| compound | space group | functional | result | experiment |
|---|---|---|---|---|
| β-SrCN2 | R-3m | r²SCAN | thermal-expansion term (dE_g/dT)_TE at 300 K -0.11 meV/K; ΔEg from zero-point lattice expansion -18 meV; thermal expansion contribution to the band gap renormalization at 300 K (including zero-point expansion) -40 meV | - |
| Sr2ZnSbN | P21/m | r²SCAN | thermal-expansion term (dE_g/dT)_TE at 300 K 0.05 meV/K; ΔEg from zero-point lattice expansion 4 meV; thermal expansion contribution to the band gap renormalization at 300 K (including zero-point expansion) 15 meV | - |
| Ga4GeSb2Se | I-42m | r²SCAN | constant-volume temperature coefficient of the bandgap at 300 K -0.19 meV/K; constant-volume zero-point band-gap renormalisation -25 meV; electron-phonon renormalization of the band gap at 300 K (fixed lattice) -67 meV | - |
| Al2BiSb | I-42d | r²SCAN | constant-volume temperature coefficient of the bandgap at 300 K -0.32 meV/K; constant-volume zero-point band-gap renormalisation -36 meV; electron-phonon renormalization of the band gap at 300 K (fixed lattice) -111 meV | - |
| Zn8Se7S | F-43m | r²SCAN | bandgap temperature coefficient dE_g/dT at 300 K -0.41 meV/K; band gap ZPR -86 meV; ΔEg at 300 K relative to the static-lattice gap -170 meV; Eg(300 K) − Eg(0 K) -84 meV; orientationally averaged clamped-ion permittivity 6.30 | - |
| hafnium zirconate (HfZrO4) | P2_1 | r²SCAN | bandgap temperature coefficient dE_g/dT at 300 K -0.73 meV/K; band gap ZPR -546 meV; ΔEg at 300 K relative to the static-lattice gap -658 meV; Eg(300 K) − Eg(0 K) -112 meV; orientationally averaged clamped-ion permittivity 4.90 | - |
| InAlN2 | Pna2_1 | r²SCAN | constant-volume temperature coefficient of the bandgap at 300 K -0.34 meV/K; constant-volume zero-point band-gap renormalisation -208 meV; electron-phonon renormalization of the band gap at 300 K (fixed lattice) -263 meV | - |
| 2H delafossite copper(I) gallium oxide | - | r²SCAN | constant-volume temperature coefficient of the bandgap at 300 K -0.30 meV/K; constant-volume zero-point band-gap renormalisation -223 meV; electron-phonon renormalization of the band gap at 300 K (fixed lattice) -279 meV | - |
| YSc3O6 | P2_1/m | r²SCAN | bandgap temperature coefficient dE_g/dT at 300 K -0.23 meV/K; band gap ZPR -394 meV; ΔEg at 300 K relative to the static-lattice gap -414 meV; Eg(300 K) − Eg(0 K) -20 meV; orientationally averaged clamped-ion permittivity 4.50 | - |
| magnesium hafnate (MgHfO3) | R3c | r²SCAN | constant-volume temperature coefficient of the bandgap at 300 K -0.96 meV/K; constant-volume zero-point band-gap renormalisation -625 meV; electron-phonon renormalization of the band gap at 300 K (fixed lattice) -779 meV | - |
| CuMg2InS4 | I-42m | r²SCAN | constant-volume temperature coefficient of the bandgap at 300 K -0.51 meV/K; constant-volume zero-point band-gap renormalisation -123 meV; electron-phonon renormalization of the band gap at 300 K (fixed lattice) -225 meV | - |
| hafnium(IV) silicate (HfSiO4) | I4_1/amd | r²SCAN | bandgap temperature coefficient dE_g/dT at 300 K -0.62 meV/K; band gap ZPR -633 meV; ΔEg at 300 K relative to the static-lattice gap -725 meV; Eg(300 K) − Eg(0 K) -92 meV; orientationally averaged clamped-ion permittivity 3.70 | HfSiO4 (phase not stated): electronic permittivity = 3.8 |
| chalcopyrite InAlAs2 | I-42d | r²SCAN | thermal-expansion term (dE_g/dT)_TE at 300 K -0.08 meV/K; ΔEg from zero-point lattice expansion -26 meV; thermal expansion contribution to the band gap renormalization at 300 K (including zero-point expansion) -35 meV | - |
| Zn2GeSiP4 | I-4 | r²SCAN | bandgap temperature coefficient dE_g/dT at 300 K -0.27 meV/K; band gap ZPR -66 meV; ΔEg at 300 K relative to the static-lattice gap -115 meV; Eg(300 K) − Eg(0 K) -49 meV; orientationally averaged clamped-ion permittivity 10.00 | - |
| dibismuth tetroxide (BiO2) | C2/c | r²SCAN | bandgap temperature coefficient dE_g/dT at 300 K -0.74 meV/K; band gap ZPR -383 meV; ΔEg at 300 K relative to the static-lattice gap -517 meV; Eg(300 K) − Eg(0 K) -134 meV; orientationally averaged clamped-ion permittivity 6.30 | - |
| Cd4Te3S | Pmm2 | r²SCAN | constant-volume temperature coefficient of the bandgap at 300 K -0.33 meV/K; constant-volume zero-point band-gap renormalisation -46 meV; electron-phonon renormalization of the band gap at 300 K (fixed lattice) -127 meV | - |
| BiGaO3 | Pcca | r²SCAN | thermal-expansion term (dE_g/dT)_TE at 300 K 0.01 meV/K; ΔEg from zero-point lattice expansion -1 meV; thermal expansion contribution to the band gap renormalization at 300 K (including zero-point expansion) 2 meV | - |
| BaGe7P12 | R-3 | r²SCAN | thermal-expansion term (dE_g/dT)_TE at 300 K -0.01 meV/K; ΔEg from zero-point lattice expansion -2 meV; thermal expansion contribution to the band gap renormalization at 300 K (including zero-point expansion) -4 meV | - |
| Cu2CdSiS4 | Pmn2_1 | r²SCAN | constant-volume temperature coefficient of the bandgap at 300 K -0.22 meV/K; constant-volume zero-point band-gap renormalisation -75 meV; electron-phonon renormalization of the band gap at 300 K (fixed lattice) -113 meV | - |
| h-yttrium indate | - | r²SCAN | bandgap temperature coefficient dE_g/dT at 300 K -0.67 meV/K; band gap ZPR -409 meV; ΔEg at 300 K relative to the static-lattice gap -511 meV; Eg(300 K) − Eg(0 K) -102 meV; orientationally averaged clamped-ion permittivity 4.10 | - |
| rhombohedral BiAlO3 | R3c | r²SCAN | bandgap temperature coefficient dE_g/dT at 300 K -0.64 meV/K; band gap ZPR -376 meV; ΔEg at 300 K relative to the static-lattice gap -490 meV; Eg(300 K) − Eg(0 K) -114 meV; orientationally averaged clamped-ion permittivity 5.40 | - |
| Cd2TeSe | P-4m2 | r²SCAN | constant-volume temperature coefficient of the bandgap at 300 K -0.29 meV/K; constant-volume zero-point band-gap renormalisation -39 meV; electron-phonon renormalization of the band gap at 300 K (fixed lattice) -109 meV | - |
| Zn2SeS | R3m | r²SCAN | bandgap temperature coefficient dE_g/dT at 300 K -0.52 meV/K; band gap ZPR -102 meV; ΔEg at 300 K relative to the static-lattice gap -209 meV; Eg(300 K) − Eg(0 K) -107 meV; orientationally averaged clamped-ion permittivity 5.90 | - |
| grossite monocalcium dialuminate | - | r²SCAN | thermal-expansion term (dE_g/dT)_TE at 300 K -0.04 meV/K; ΔEg from zero-point lattice expansion -51 meV; thermal expansion contribution to the band gap renormalization at 300 K (including zero-point expansion) -55 meV | - |